We ran DFT-LDA on B3As2Sb [Imm2] (+2.4% biaxial strain in the (010) plane) and found that its calculated minimum direct energy gap is 1.294 eV.